DFT (LDA) predicts that Cs2ZnSnSe4 [I-42m, tetragonal] has an E_f of -0.83 eV/atom.

HISS predicts that MgLaSn (100) [P4/nmm, tetragonal] (4.6 Å thick layer) has a DOS near E_F (about ±0.2 eV) of 0.736 states/eV per atom.

DFT-PBEsol gives Ni3CoPt2 [Pm] a DOS near E_F (about ±0.4 eV) of 1.325 states/eV per atom, a spin polarization around the Fermi energy of -51.64 %, a maximum site-projected spin moment of 1.887 μB and a ΔH_mix relative to NiPt (P2/m) and NiCo (P2/m) of -2.803 meV atom⁻¹.

HSE06+D3 predicts that AlInGa4SeS5 [Cm] has a volume of 23.5 Å³/atom.

hybrid DFT (HSE06) gives Al_{Cd} (site 4 of 5) in Cd7HgS7Se [Cm, monoclinic] (substitution level 1/14) (remark: doubtful: it includes the strain energy of another functional's geometry) a substitution energy E_sub of 0.14 eV.

DFT (r2SCAN) predicts that Au_{Fe} (site 1 of 3) in FeGa [R-3m, rhombohedral] (substitution level 1/13) has a substitution energy E_sub of 1.63 eV.

DFT-PBEsol gives Ca2Mg3Y [P4/mmm, tetragonal] a minimum optical phonon frequency ω_min at the Γ point (imaginary modes negative) of 90.22 cm⁻¹.

PET-MAD-S 1.6 (machine-learned potential) predicts that Cu2BiSbS2F4 [Amm2, orthorhombic] has an E_f of -1.40 eV/atom.

AM05 gives Cs2AgFeCl6 (110) [Fm-3m, cubic] (10.7 Å thick layer) (remark: not the ground state) an E_vac − E_CBM of 5.38 eV.

HSE03 predicts that the (11-20) surface of TlAsTe2 [R3m] (4.2 Å film) has a computed band-gap energy of 1.53 eV. When bulk TlAsTe2 (amorphous) is measured, the optical gap is 0.62 eV (300 K).

DFT (r2SCAN) predicts that In_{Zn} in ZnCd3Se4 [P-43m, cubic] (substitution level 1/4) has a substitution energy E_sub of 1.03 eV.

hybrid DFT (HSE06) predicts that Sc2PtRh7In6 [Pm, monoclinic] (remark: doubtful: the cells may differ in a second way, such as a distortion that only some of them made, so their differences needn't come from the stated change) has a DOS near E_F (about ±0.4 eV) of 0.246 states/eV per atom.

hybrid DFT (HSE06) predicts that InN (10-10) (6.1 Å thick layer) has an E_vac − E_VBM of 5.73 eV.

HISS predicts that Ti2CoGa3 [P63/mmc, hexagonal] has a DOS near E_F (about ±0.4 eV) of 0.227 states/eV per atom, a spin polarization around the Fermi energy of -0.15 % and a maximum site-projected spin moment of 1.687 μB.

mBEEF predicts that the (001) surface of TaPt2 [Pnma] (17.0 Å film) has a work function of 4.27 eV.

hybrid DFT (HSE06) predicts that Rb substituting for Cs in CsHO [Pnma] (1 in 16) has a unit cell dimension a of 4.498 Å, a b-axis length of 4.387 Å, a length of lattice vector c of 11.69 Å, a mean distance between the dopant and its 11 nearest neighbours of 3.137 Å and a volume change per atom of -0.842 %.

WC predicts that Sb_{Bi} in LiBaBi [P63/mmc, hexagonal] (substitution level 1/8) has a substitution energy E_sub of -0.30 eV.

DFT-PBEsol gives Hf3ZrRh2 [P4/mmm, tetragonal] a DOS near E_F (about ±0.2 eV) of 0.784 states/eV per atom, a Voigt–Reuss–Hill shear modulus of 55.60 GPa, an E_Hill of 148.4 GPa, an elastic stiffness c11 of 222.3 GPa, an elastic stiffness c12 of 138.3 GPa and an elastic stiffness c13 of 110.5 GPa.

MACE-MPA-0 (machine-learned potential) gives V_{Pd}⁰ (11-fold site) in BaPd6Si4 [P-6m2, hexagonal] (33-atom cell, chemical potentials of the pure elements) an E_form of 1.98 eV.

DFT (r2SCAN) gives Ti2Pt3Zn (100) [C2/m, monoclinic] (8.2 Å thick layer) a mean nearest-neighbor separation of 2.565 Å, a film thickness (nucleus to nucleus) of 6.823 Å and a min. internuclear distance of 2.487 Å.

PET-OMAD-S (machine-learned potential) predicts that Sb substituting for Pt (site 4 of 4) in Pt4SSe7 [P3m1] (1 in 12) (remark: doubtful: it includes the strain energy of another functional's geometry) has a substitution energy E_sub of 0.65 eV.

WC predicts that La2CrAl3 [P63/mmc] has a DOS near E_F (about ±0.4 eV) of 0.739 states/eV per atom, a spin polarization around the Fermi energy of 2.39 % and a maximum site-projected spin moment of 3.596 μB.

EAM (force field) predicts that TaWCo4 [P63mc] has a minimum optical phonon frequency ω_min at the Γ point (imaginary modes negative) of 56.45 cm⁻¹.

DFT-PBEsol predicts that Pb_{V} in corundum-type V2O3 [R-3c, rhombohedral] (substitution level 1/16) (remark: doubtful: two programs disagree under PBEsol) has a total magnetic moment per cell of 10.36 μB.

DFT (r2SCAN) gives RbICl (100) [P-1, triclinic] (18.3 Å thick layer) an E_vac − E_CBM of 3.39 eV.

DFT (r2SCAN) gives Ca2Y2Au3 (0001) [R-3m, rhombohedral] (16.3 Å thick layer) a DOS near E_F (about ±0.2 eV) of 0.760 states/eV per atom.

DFT (LDA) predicts that Mg_{Zn} (site 1 of 3) in CdZn3Se4 [Cm, monoclinic] (substitution level 1/12) (remark: doubtful: it includes the strain energy of another functional's geometry) has a substitution energy E_sub of -1.34 eV.

r2SCAN-L gives ZrPt4Hg4 [I4/mmm, tetragonal] (remark: doubtful: it includes the strain energy of another functional's geometry) an E_f of 0.00 eV/atom.

PET-MAD-S 1.6+D3(BJ) (machine-learned potential) predicts that N substituting for C in Y2CSe [P63/mmc] (1 in 8) has a substitution energy E_sub of -2.85 eV.

HSE12s gives a (100)-oriented film of V2MnPd8 (roughly 13 angstroms thick, using the ordered phase's crystallographic axes, outermost palladium atoms replaced by gold) a DOS near E_F (about ±0.2 eV) of 0.287 states/eV per atom, a spin polarization around the Fermi energy of -3.60 % and a maximum site-projected spin moment of 4.588 μB.

r2SCAN+D3(BJ)-ATM predicts that Hf_{Zr} in ZrTiSe4 [P2/m, monoclinic] (substitution level 1/4) has a substitution energy E_sub of 0.06 eV.

PBEsol+D3 gives Sb substituting for Cd in zinc-blende CdS [F-43m] (1 in 16) (remark: doubtful: it includes the strain energy of another functional's geometry) a substitution energy E_sub of 2.88 eV.